DFT results

trigonal CuS4Ta2 (space group P3m1)
functional: r2SCAN+rVV10
mean Bader charge on copper atoms: 0.53 e
mean Bader charge on tantalum atoms: 1.72 e
mean Bader charge on sulfur atoms: -1.00 e

orthorhombic Hf3Ni2Zr (space group Fmm2)
functional: r2SCAN
mean Bader charge on hafnium atoms: 0.73 e
mean Bader charge on zirconium atoms: 0.85 e
mean Bader charge on nickel atoms: -1.53 e

CuTiF6 (space group C2/c)
functional: r2SCAN+U
mean Bader charge on copper atoms: 1.53 e
mean Bader charge on titanium atoms: 2.60 e
mean Bader charge on fluorine atoms: -0.69 e

tetragonal Al2Ir3Sc (space group P4/mmm)
functional: r2SCAN
mean Bader charge on scandium atoms: 1.60 e
mean Bader charge on iridium atoms: -2.03 e
mean Bader charge on aluminum atoms: 2.25 e